Computed values

orthorhombic aluminum tungstate
functional: DFT-r2SCAN
B_0: 54 GPa

LuNi₂B₂C (lutetium nickel borocarbide) in I4/mmm
functional: DFT-PBEsol
B_0: 208 GPa